Relaxed structures from a DFT study of these cases:
- an As vacancy with added H near the interface of Al2O3 on cation-terminated In0.5Ga0.5As(001)
- an As vacancy near the interface of Al2O3 on cation-terminated In0.5Ga0.5As(001)

They can include metastable forms and reference structures, such as a clean host or a free molecule. Learned potentials proposed many of the starting structures, and made any amorphous part.

A periodic cell (Al58As47Ga28H3In28O98, charge +1, net moment 1 μB), relaxed in r2SCAN:
262
Lattice="11.849 0 0 0 11.7451 0 0.4268 0.5867 31.418" pbc="T T T"
In 6.536 5.645 0.02
In 0.48 0.12 0.066
Ga 9.102 3.144 0.1
O 7.895 10.607 0.138
Ga 2.676 3.325 0.245
In 11.439 6.616 0.276
In 6.147 0.069 0.465
Ga 2.924 9.174 0.857
Ga 8.991 9.287 0.859
As 4.4 4.753 1.518
As 7.665 1.821 1.663
As 10.27 4.72 1.663
As 1.701 1.678 1.831
As 1.563 7.475 1.831
As 7.551 7.478 1.752
As 10.57 10.79 1.89
As 4.438 10.634 2.01
In 0.068 3.231 3.12
In 5.943 3.28 3.078
Ga 9.043 0.378 3.225
Ga 3.123 6.093 3.189
Ga 8.902 6.082 3.246
In 6.018 8.972 3.288
In 0.105 9.125 3.319
Ga 3.028 0.356 3.398
As 1.71 4.648 4.637
As 7.661 10.549 4.625
As 4.487 1.806 4.72
As 10.332 1.851 4.717
As 7.542 4.636 4.699
As 4.354 7.599 4.737
As 10.32 7.581 4.677
As 1.709 10.555 4.8
In 6.066 0.255 6.131
In 0.121 6.141 6.12
Ga 8.983 9.083 6.127
In 11.911 0.322 6.161
Ga 3.062 3.227 6.152
Ga 8.946 3.236 6.186
In 5.995 6.144 6.171
Ga 3.051 9.088 6.232
As 1.694 1.77 7.626
As 4.405 4.676 7.645
As 10.35 4.695 7.618
As 7.607 7.637 7.614
As 4.448 10.567 7.638
As 10.33 10.556 7.613
As 7.621 1.733 7.654
As 1.674 7.61 7.66
Ga 3.064 0.295 9.069
Ga 8.993 0.264 9.103
In 6.013 3.209 9.102
In 11.937 3.224 9.102
Ga 3.043 6.13 9.095
Ga 8.984 6.166 9.058
In 6.015 9.083 9.109
In 11.916 9.104 9.098
As 7.636 4.699 10.545
As 1.672 10.602 10.54
As 4.411 1.747 10.574
As 10.366 1.728 10.587
As 1.673 4.7 10.588
As 4.427 7.57 10.559
As 10.341 7.598 10.562
As 7.618 10.549 10.578
Ga 3.009 9.06 11.911
In 6.056 0.318 12.028
Ga 3.046 3.222 12.015
Ga 9.009 3.237 12.004
Ga 8.969 9.049 12.004
In 11.998 0.333 12.103
In 6.044 6.126 12.055
In 11.927 6.159 12.074
As 4.398 10.491 13.33
As 10.348 10.51 13.445
As 7.621 1.843 13.501
As 4.41 4.662 13.504
As 1.683 7.681 13.494
As 1.695 1.888 13.606
As 10.403 4.619 13.563
As 7.662 7.571 13.553
Ga 3.066 11.949 14.746
Ga 9.041 0.319 14.818
In 5.927 9.047 14.85
Ga 2.981 6.112 14.891
In 5.974 3.244 15.043
Ga 8.977 5.996 15.002
In 11.844 9.032 14.998
In 12.029 3.386 15.3
H 1.937 5.232 15.728
As 7.587 10.616 16.14
As 4.651 1.308 16.291
As 1.592 10.695 16.25
As 4.452 7.5 16.367
As 10.345 1.62 16.472
As 7.639 4.57 16.572
As 10.356 7.436 16.585
Ga 2.857 8.976 17.383
Ga 8.772 9.082 17.541
In 6.381 6.47 17.826
In 0.315 0.503 18.01
Ga 8.899 2.848 18.01
In 6.425 11.968 18.069
Ga 3.414 1.967 18.159
O 1.482 7.929 18.171
In 11.969 6.34 18.425
O 7.335 8.214 18.42
O 1.604 2.123 18.547
O 7.894 1.503 18.933
O 4.431 3.249 19.015
H 9.67 3.735 19.023
O 2.832 9.971 19.057
O 8.729 10.22 19.111
O 3.43 5.987 19.494
O 3.995 0.807 19.593
Al 1.354 8.992 19.571
O 5.747 10.437 19.63
O 0.714 4.702 19.667
Al 4.616 4.792 19.79
O 6.103 5.806 19.809
O 11.497 9.337 19.827
Al 7.201 9.363 19.788
Al 1.168 3.023 20.012
O 11.673 11.772 19.966
Al 10.194 10.677 20.139
Al 3.99 10.847 20.1
O 11.68 6.95 20.493
Al 4.406 2.267 20.696
Al 8.02 1.472 20.763
O 11.497 2.553 20.786
O 6.282 2.166 20.929
O 2.23 8.276 20.926
Al 3.117 6.792 20.959
O 9.597 0.521 21.114
O 2.598 2.988 21.075
Al 0.452 5.513 21.235
O 7.159 8.259 21.204
O 4.782 4.018 21.416
Al 6.204 6.718 21.37
Al 10.988 8.374 21.362
O 9.574 9.559 21.394
O 8.57 3.106 21.495
Al 11.455 0.89 21.641
O 3.185 10.596 21.75
Al 10.305 3.297 21.93
Al 6.729 3.689 21.934
O 7.376 11.9 21.924
O 2.111 5.663 21.95
O 4.55 6.933 21.976
O 4.333 1.123 22.18
O 10.96 4.92 22.229
O 1.284 0.939 22.379
Al 3.057 4.112 22.45
O 6.938 5.45 22.372
Al 2.166 9.227 22.438
O 9.889 7.42 22.484
Al 8.485 8.577 22.507
O 0.349 9.059 22.522
Al 6.02 1.053 22.639
Al 9.01 11.504 22.818
Al 2.871 12.048 22.848
O 10.889 11.445 23.008
O 11.037 2.304 23.21
O 6.532 2.683 23.372
Al 10.282 6.051 23.497
O 1.613 3.766 23.611
O 2.892 8.109 23.622
O 4.16 4.768 23.704
O 8.579 9.977 23.677
Al 1.084 2.067 23.79
Al 3.825 6.577 23.821
O 7.613 7.706 23.836
Al 11.834 10.244 23.815
O 8.86 1.186 23.944
O 1.839 10.367 24.026
Al 7.265 6.01 24.063
O 8.954 5.194 24.242
O 2.825 1.294 24.354
O 11.768 6.375 24.429
O 6.21 12.191 24.39
Al 7.354 1.778 24.622
Al 1.192 5.125 24.742
O 5.314 6.827 24.722
Al 10.335 1.69 24.898
Al 8.197 8.95 25.106
Al 2.431 9.005 25.083
O 12.113 1.455 25.221
Al 5.053 4.631 25.243
O 6.809 4.782 25.25
O 11.047 9.573 25.23
O 2.641 5.965 25.251
O 6.38 9.549 25.395
O 9.496 7.576 25.55
Al 8.554 4.151 25.711
Al 11.425 7.786 25.702
O 10.264 3.372 25.764
Al 3.712 1.458 25.891
Al 5.422 8.166 25.9
Al 6.102 11.221 25.875
O 4.648 3.017 25.965
O 7.856 2.53 26.077
O 1.269 8.337 26.194
O 3.753 8.771 26.2
O 9.767 0.508 26.267
O 1.054 4.312 26.315
O 4.59 11.8 26.542
O 8.614 9.711 26.697
Al 10.306 10.518 26.702
Al 0.755 1.06 26.839
O 4.551 5.359 26.894
Al 2.64 5.114 27.027
O 11.165 6.577 27.047
O 2.411 1.496 27.124
Al 11.431 3.678 27.094
Al 9.399 6.66 27.056
O 6.602 7.469 27.074
O 12.116 11.184 27.057
O 6.967 12.062 27.213
O 8.749 5.047 27.254
Al 8.483 1.283 27.377
Al 2.621 8.108 27.587
Al 4.878 3.665 27.74
O 11.56 2.078 27.863
O 1.936 6.468 27.977
Al 7.65 8.842 28.037
Al 5.623 6.334 28.121
O 3.125 3.817 28.21
O 10.839 9.459 28.209
O 4.19 7.566 28.386
O 6.068 9.711 28.426
Al 5.434 12.109 28.368
O 4.932 2.095 28.471
O 8.822 2.672 28.541
O 6.289 4.617 28.468
Al 12.128 6.217 28.451
O 8.883 7.471 28.466
Al 12.23 10.423 28.617
Al 8.034 4.225 28.724
O 11.766 4.505 28.689
O 1.979 9.532 28.678
Al 3.098 1.959 28.763
O 9.257 12.054 28.82
O 3.727 11.907 29.149
Al 10.581 1.416 29.233
Al 5.206 8.568 29.424
Al 10.008 8.483 29.464
O 8.449 9.508 29.522
O 6.199 7.117 29.739
O 11.45 7.195 29.68
O 11.77 11.779 29.717
Al 3.037 10.477 29.763
Al 8.096 11.166 29.797
O 6.535 12.026 29.839
O 1.73 2.14 29.916
Al 0.651 3.547 30.028
O 8.337 4.758 30.437
O 10.905 2.685 30.571
O 4.19 9.38 30.58
H 4.137 3.261 30.688
O 1.503 4.663 31.072
O 10.469 8.821 31.184
O 2.146 10.779 31.247

A periodic cell (Al58As47Ga28H3In28O98, charge +1, net moment 1 μB), relaxed in r2SCAN:
262
Lattice="11.849 0 0 0 11.7451 0 0.4268 0.5867 31.418" pbc="T T T"
In 0.468 0.146 0.04
In 6.525 5.65 0.006
Ga 9.099 3.161 0.096
O 7.874 10.616 0.131
Ga 2.653 3.343 0.238
In 11.447 6.616 0.265
In 6.138 0.086 0.462
Ga 2.91 9.198 0.84
Ga 8.98 9.299 0.838
As 4.39 4.766 1.527
As 7.66 1.834 1.667
As 10.263 4.738 1.667
As 7.54 7.49 1.747
As 1.687 1.692 1.831
As 1.559 7.495 1.831
As 10.557 10.805 1.881
As 4.426 10.649 2.009
In 0.056 3.246 3.129
In 5.938 3.295 3.085
Ga 9.034 0.388 3.231
Ga 3.118 6.113 3.198
Ga 8.895 6.102 3.248
In 6.01 8.986 3.287
In 0.095 9.144 3.315
Ga 3.017 0.372 3.401
As 1.703 4.666 4.647
As 7.65 10.562 4.637
As 4.478 1.822 4.728
As 10.322 1.862 4.729
As 7.538 4.654 4.707
As 10.311 7.603 4.683
As 4.349 7.619 4.75
As 1.7 10.566 4.807
In 0.112 6.165 6.136
In 6.059 0.273 6.151
In 11.905 0.335 6.181
Ga 3.055 3.244 6.172
Ga 8.937 3.252 6.208
In 5.992 6.16 6.19
Ga 8.977 9.101 6.152
Ga 3.042 9.103 6.257
As 1.691 1.782 7.641
As 10.348 4.712 7.631
As 7.606 7.648 7.635
As 10.324 10.574 7.637
As 7.61 1.751 7.677
As 4.402 4.692 7.664
As 1.663 7.628 7.685
As 4.439 10.587 7.656
Ga 3.059 0.314 9.11
Ga 8.989 0.286 9.143
In 11.933 3.238 9.129
Ga 3.035 6.14 9.131
Ga 8.989 6.181 9.098
In 6.008 9.099 9.135
In 11.911 9.129 9.146
In 6.005 3.228 9.15
As 4.392 1.769 10.618
As 10.368 1.752 10.617
As 1.675 4.696 10.617
As 7.647 4.709 10.576
As 4.416 7.589 10.575
As 10.352 7.602 10.6
As 1.66 10.64 10.583
As 7.608 10.569 10.595
Ga 3 9.078 11.951
Ga 8.965 9.069 12.034
In 6.051 0.338 12.074
Ga 3.014 3.219 12.107
Ga 9.024 3.256 12.068
In 6.042 6.146 12.078
In 11.95 6.156 12.131
In 12.008 0.389 12.183
As 4.367 10.531 13.356
As 7.631 1.852 13.534
As 4.435 4.655 13.524
As 7.635 7.61 13.548
As 1.689 7.699 13.532
As 10.361 10.526 13.451
As 10.404 4.648 13.622
As 1.649 1.949 13.761
Ga 3.011 11.917 14.848
Ga 9.065 0.325 14.851
Ga 3.153 6.238 14.888
In 5.956 9.14 14.873
Ga 9.006 6.11 15.039
In 5.986 3.244 15.106
In 11.77 8.999 15.052
In 11.884 3.423 15.515
H 2.238 5.487 15.964
As 7.632 10.636 16.175
As 4.679 1.267 16.297
As 1.605 10.547 16.321
As 4.551 7.564 16.374
As 10.373 1.523 16.571
As 7.698 4.567 16.566
As 10.403 7.388 16.643
Ga 2.857 8.817 17.546
Ga 8.825 9.049 17.545
In 0.695 5.564 17.586
In 6.438 6.457 17.822
Ga 8.923 2.826 18.046
In 0.407 0.342 18.086
O 1.447 7.603 18.086
In 6.444 11.942 18.123
Ga 3.452 1.897 18.178
O 7.382 8.196 18.437
O 1.634 2.036 18.559
O 7.894 1.507 18.955
O 4.447 3.212 19.009
H 9.686 3.734 19.04
O 3.234 9.844 18.952
O 8.739 10.224 19.098
O 3.481 5.956 19.43
O 4.051 0.774 19.609
O 0.779 4.638 19.592
Al 0.838 8.199 19.608
O 5.89 10.5 19.699
Al 4.655 4.756 19.765
O 6.138 5.776 19.797
O 11.284 9.227 19.765
Al 7.26 9.354 19.8
Al 1.198 2.964 20.012
O 11.687 11.676 20.026
Al 10.162 10.664 20.142
Al 4.081 10.791 20.088
O 11.759 7.022 20.592
Al 4.416 2.235 20.711
Al 8.023 1.462 20.782
O 11.514 2.512 20.763
O 2.196 8.237 20.783
O 6.286 2.147 20.947
Al 3.144 6.782 20.887
O 9.601 0.528 21.112
O 2.622 2.944 21.077
Al 0.476 5.49 21.112
O 7.159 8.245 21.214
Al 6.212 6.703 21.346
O 4.799 4.009 21.402
Al 10.88 8.393 21.421
O 8.573 3.104 21.49
O 9.502 9.623 21.463
Al 11.458 0.861 21.643
O 3.212 10.566 21.72
Al 10.318 3.28 21.888
Al 6.733 3.681 21.928
O 2.133 5.634 21.866
O 4.555 6.938 21.932
O 7.387 11.902 21.957
O 10.971 4.92 22.13
O 4.335 1.099 22.201
Al 2.137 9.209 22.291
O 1.285 0.92 22.379
Al 3.065 4.109 22.421
O 6.949 5.446 22.362
O 9.816 7.414 22.487
Al 8.418 8.596 22.55
O 0.318 9.098 22.475
Al 6.02 1.051 22.653
Al 9.006 11.488 22.825
Al 2.867 11.997 22.851
O 10.876 11.464 23.038
O 11.044 2.322 23.196
O 6.536 2.693 23.378
Al 10.304 6.015 23.422
O 2.841 8.097 23.527
O 1.618 3.771 23.59
O 4.155 4.783 23.674
O 8.546 9.985 23.725
Al 1.101 2.066 23.774
Al 3.804 6.587 23.766
Al 11.851 10.265 23.802
O 8.862 1.194 23.946
O 7.568 7.71 23.871
Al 7.317 5.996 24.035
O 1.847 10.385 23.977
O 8.983 5.186 24.214
O 2.823 1.29 24.349
O 6.209 0.461 24.408
O 11.752 6.37 24.394
Al 7.36 1.789 24.623
Al 1.189 5.128 24.713
O 5.257 6.821 24.728
Al 10.344 1.697 24.874
Al 2.42 8.996 25
Al 8.173 8.953 25.14
O 12.118 1.476 25.211
Al 5.051 4.702 25.22
O 6.821 4.812 25.242
O 2.632 5.976 25.225
O 11.046 9.582 25.209
O 6.363 9.562 25.42
O 9.475 7.596 25.561
Al 8.564 4.159 25.7
Al 11.409 7.791 25.668
O 10.264 3.377 25.755
Al 3.712 1.491 25.875
O 4.637 3.064 25.949
Al 5.403 8.168 25.886
Al 6.093 11.238 25.887
O 7.851 2.546 26.084
O 1.263 8.344 26.137
O 3.733 8.793 26.139
O 9.77 0.521 26.264
O 1.049 4.333 26.297
O 4.59 11.84 26.558
O 8.611 9.729 26.717
Al 10.307 10.529 26.685
Al 0.755 1.08 26.827
O 4.545 5.392 26.893
Al 2.633 5.141 27.001
O 11.164 6.598 27.03
O 12.111 11.203 27.043
O 2.409 1.523 27.117
Al 11.432 3.696 27.077
Al 9.397 6.674 27.057
O 6.601 7.488 27.069
O 8.761 5.055 27.247
O 6.963 12.079 27.225
Al 8.484 1.29 27.366
Al 2.611 8.145 27.533
Al 4.872 3.697 27.716
O 11.566 2.101 27.859
O 1.937 6.502 27.951
Al 7.653 8.852 28.047
Al 5.618 6.354 28.107
O 3.116 3.849 28.198
O 10.841 9.474 28.206
O 4.188 7.618 28.341
O 6.296 4.635 28.45
Al 12.132 6.242 28.429
Al 5.424 12.156 28.363
O 4.925 2.136 28.472
O 8.854 2.684 28.541
O 8.883 7.476 28.477
O 6.091 9.729 28.457
Al 12.223 10.452 28.605
Al 3.09 1.995 28.749
Al 8.039 4.234 28.709
O 11.767 4.531 28.674
O 1.974 9.564 28.651
O 9.242 12.066 28.82
Al 10.547 1.459 29.212
O 3.721 11.942 29.154
Al 5.193 8.587 29.414
Al 10.015 8.497 29.461
O 8.46 9.515 29.536
O 6.161 7.12 29.742
O 11.457 7.209 29.673
Al 3.028 10.503 29.742
O 11.757 11.813 29.703
Al 8.073 11.174 29.783
O 6.522 12.059 29.84
O 1.736 2.177 29.921
Al 0.642 3.576 30.013
O 8.329 4.764 30.431
O 10.9 2.713 30.568
O 4.172 9.398 30.569
H 4.136 3.31 30.689
O 1.482 4.691 31.075
O 10.474 8.826 31.188
O 2.132 10.8 31.231

A periodic cell (Al58As47Ga28H3In28O98), relaxed in r2SCAN:
262
Lattice="11.849 0 0 0 11.7451 0 0.4268 0.5867 31.418" pbc="T T T"
In 6.516 5.659 0.017
In 0.465 0.144 0.055
Ga 9.092 3.167 0.103
O 7.875 10.618 0.135
Ga 2.657 3.347 0.25
In 11.437 6.622 0.272
In 6.138 0.089 0.47
Ga 2.905 9.197 0.845
Ga 8.977 9.3 0.853
As 4.387 4.769 1.53
As 7.656 1.84 1.668
As 10.26 4.737 1.67
As 1.683 1.695 1.833
As 1.553 7.496 1.832
As 7.535 7.494 1.753
As 10.555 10.806 1.886
As 4.422 10.649 2.007
In 0.056 3.247 3.139
In 5.933 3.297 3.093
Ga 9.033 0.392 3.235
Ga 3.112 6.115 3.201
Ga 8.889 6.103 3.254
In 6.003 8.991 3.297
In 0.09 9.145 3.324
Ga 3.014 0.372 3.404
As 7.648 10.566 4.637
As 4.474 1.82 4.731
As 10.319 1.862 4.733
As 1.7 4.67 4.651
As 7.533 4.655 4.711
As 10.308 7.6 4.686
As 4.345 7.617 4.753
As 1.695 10.57 4.809
In 0.11 6.165 6.142
Ga 8.972 9.101 6.148
In 6.055 0.273 6.154
In 11.902 0.335 6.187
Ga 3.053 3.244 6.17
Ga 8.933 3.252 6.207
In 5.988 6.16 6.194
Ga 3.037 9.104 6.253
As 1.687 1.787 7.644
As 10.346 4.708 7.633
As 7.602 7.652 7.636
As 10.319 10.57 7.638
As 7.606 1.753 7.678
As 4.398 4.689 7.666
As 1.659 7.632 7.687
As 4.435 10.584 7.657
Ga 3.054 0.312 9.101
Ga 8.984 0.286 9.135
In 5.999 3.227 9.148
In 11.927 3.237 9.131
Ga 3.033 6.142 9.123
Ga 8.987 6.181 9.086
In 6.004 9.099 9.133
In 11.908 9.129 9.145
As 10.365 1.745 10.62
As 4.389 1.763 10.617
As 1.672 4.699 10.618
As 7.644 4.71 10.57
As 4.411 7.587 10.576
As 10.348 7.599 10.599
As 1.658 10.643 10.582
As 7.604 10.57 10.595
Ga 2.994 9.078 11.942
Ga 8.962 9.069 12.021
In 6.044 0.334 12.068
Ga 3.013 3.219 12.094
Ga 9.018 3.257 12.054
In 6.044 6.145 12.066
In 11.945 6.154 12.125
In 12.006 0.39 12.18
As 4.363 10.525 13.358
As 10.36 10.52 13.448
As 7.627 1.85 13.53
As 4.434 4.657 13.517
As 7.634 7.61 13.544
As 1.681 7.704 13.529
As 10.402 4.638 13.62
As 1.656 1.945 13.76
Ga 9.062 0.321 14.835
Ga 3.01 11.915 14.844
Ga 3.149 6.239 14.871
In 5.955 9.133 14.863
Ga 9.009 6.111 15.025
In 11.767 8.999 15.048
In 5.986 3.246 15.092
In 11.891 3.42 15.505
H 2.235 5.502 15.951
As 7.638 10.624 16.168
As 4.679 1.269 16.3
As 1.607 10.543 16.326
As 4.547 7.561 16.367
As 10.366 1.521 16.559
As 7.698 4.564 16.561
As 10.405 7.378 16.645
Ga 2.855 8.81 17.542
Ga 8.824 9.035 17.533
In 0.681 5.548 17.564
In 6.43 6.451 17.808
Ga 8.921 2.826 18.031
In 0.394 0.348 18.069
O 1.449 7.592 18.087
In 6.454 11.939 18.097
Ga 3.447 1.889 18.177
O 7.376 8.19 18.432
O 1.63 2.031 18.565
O 7.893 1.506 18.952
O 4.439 3.206 19.016
H 9.689 3.721 19.037
O 3.249 9.819 18.959
O 8.741 10.212 19.096
O 3.483 5.952 19.435
O 4.031 0.771 19.619
O 0.777 4.635 19.598
Al 0.836 8.188 19.603
O 5.894 10.507 19.697
Al 4.656 4.752 19.764
O 6.139 5.772 19.796
O 11.287 9.222 19.77
Al 7.255 9.352 19.787
Al 1.197 2.963 20.012
O 11.683 11.672 20.019
Al 10.162 10.657 20.135
Al 4.083 10.788 20.083
O 11.758 7.019 20.6
Al 4.409 2.231 20.709
Al 8.021 1.46 20.774
O 11.514 2.507 20.768
O 2.19 8.232 20.787
O 6.282 2.145 20.948
Al 3.144 6.782 20.886
O 9.599 0.526 21.11
O 2.618 2.943 21.084
Al 0.477 5.486 21.112
O 7.159 8.246 21.21
Al 6.212 6.703 21.339
O 4.798 4.008 21.404
Al 10.883 8.393 21.422
O 8.571 3.102 21.49
O 9.507 9.626 21.468
Al 11.458 0.853 21.631
O 3.211 10.566 21.721
Al 10.317 3.277 21.888
Al 6.731 3.681 21.924
O 2.135 5.636 21.872
O 4.556 6.941 21.933
O 7.387 11.904 21.957
O 10.97 4.917 22.131
O 4.334 1.101 22.207
Al 2.136 9.209 22.288
O 1.282 0.917 22.379
Al 3.065 4.109 22.421
O 6.949 5.447 22.359
O 9.814 7.414 22.488
Al 8.417 8.598 22.546
O 0.318 9.098 22.481
Al 6.02 1.054 22.649
Al 9.008 11.488 22.82
Al 2.865 11.998 22.85
O 10.877 11.466 23.037
O 11.042 2.33 23.205
O 6.537 2.695 23.377
Al 10.304 6.013 23.419
O 2.839 8.1 23.528
O 1.617 3.771 23.593
O 4.154 4.786 23.675
O 8.543 9.986 23.724
Al 1.096 2.067 23.772
Al 3.802 6.59 23.763
Al 11.851 10.268 23.803
O 8.863 1.193 23.946
O 7.566 7.711 23.869
Al 7.319 5.996 24.031
O 1.846 10.388 23.982
O 8.983 5.187 24.214
O 2.819 1.292 24.35
O 6.21 0.463 24.407
O 11.75 6.37 24.395
Al 7.362 1.789 24.619
Al 1.187 5.127 24.714
O 5.25 6.827 24.73
Al 10.342 1.701 24.875
Al 2.417 8.998 25
Al 8.169 8.955 25.137
O 12.117 1.476 25.212
Al 5.048 4.709 25.222
O 6.819 4.819 25.242
O 2.628 5.977 25.225
O 11.044 9.585 25.21
O 6.359 9.565 25.418
O 9.473 7.599 25.562
Al 8.562 4.162 25.703
Al 11.406 7.793 25.669
O 10.261 3.381 25.76
Al 3.709 1.494 25.875
O 4.635 3.069 25.948
Al 5.399 8.172 25.888
Al 6.093 11.242 25.886
O 7.849 2.549 26.079
O 1.26 8.345 26.137
O 3.728 8.797 26.141
O 9.767 0.524 26.266
O 1.046 4.334 26.299
O 4.589 11.843 26.555
O 8.607 9.732 26.713
Al 10.304 10.532 26.686
Al 0.753 1.081 26.829
O 4.542 5.396 26.893
Al 2.63 5.143 27.002
O 11.161 6.601 27.032
O 12.109 11.205 27.045
O 2.407 1.526 27.117
Al 11.43 3.697 27.082
Al 9.394 6.679 27.059
O 6.598 7.491 27.067
O 8.755 5.061 27.247
O 6.963 12.082 27.224
Al 8.483 1.297 27.369
Al 2.607 8.148 27.535
Al 4.869 3.699 27.716
O 11.562 2.1 27.858
O 1.933 6.504 27.951
Al 7.647 8.859 28.045
Al 5.616 6.358 28.109
O 3.114 3.851 28.197
O 10.837 9.479 28.206
O 4.185 7.619 28.34
O 6.291 4.64 28.449
Al 12.128 6.245 28.434
O 6.08 9.732 28.447
Al 5.425 12.156 28.366
O 4.923 2.137 28.468
O 8.84 2.691 28.537
O 8.878 7.483 28.476
O 1.972 9.566 28.65
Al 12.22 10.454 28.608
Al 8.033 4.241 28.715
O 11.766 4.532 28.677
Al 3.088 1.997 28.753
O 9.243 12.074 28.824
Al 10.556 1.456 29.22
O 3.72 11.943 29.152
Al 5.189 8.59 29.413
Al 10.009 8.503 29.463
O 8.453 9.525 29.529
O 6.161 7.127 29.739
O 11.453 7.215 29.674
Al 3.026 10.505 29.745
O 11.758 11.812 29.706
Al 8.077 11.183 29.791
O 6.523 12.06 29.841
O 1.727 2.174 29.915
Al 0.641 3.577 30.02
O 8.325 4.772 30.432
O 10.896 2.716 30.566
O 4.169 9.399 30.567
H 4.122 3.3 30.688
O 1.487 4.694 31.071
O 10.464 8.83 31.187
O 2.129 10.799 31.23
